Simulation summary

| formula | symmetry | functional | near-Fermi-level density of states (DOS, window half-width ≈ 0.4 eV) [states/eV per atom] | maximum zone-centre vibrational frequency of the computational cell [cm^-1] | mixing enthalpy with respect to I4/mmm LaGa₂Al₂ and I4/mmm LaIn₂Al₂ [meV per atom] |
|---|---|---|---|---|---|
| orthorhombic Al4 Ga1 In3 La2 | Amm2 | HSE | 0.413 | 277.9 | 1.066 |